{"compound": "interstitial H in non-crystalline Sn-Zn oxide of metal ratio Sn:Zn = 1:2", "system": "154-atom sample no. 1, Fermi level at the conduction band minimum, against ½H2", "method": "HSE06 (relaxed in HSE06)", "remark": "a learned potential made the glass; the activation energy is too high, to judge by measurements on In-Ga-Zn oxides", "lowest formation energy plus long-range migration barrier (charge +1) [eV]": 0.14}
{"compound": "interstitial H in non-crystalline In-Hf oxide of metal ratio In:Hf = 5:1", "system": "155-atom sample no. 5, Fermi level at the conduction band minimum, against ½H2", "method": "HSE06 (relaxed in HSE06)", "remark": "a learned potential made the glass; the activation energy is too high, to judge by measurements on In-Ga-Zn oxides", "lowest formation energy plus long-range migration barrier (charge +1) [eV]": 0.22}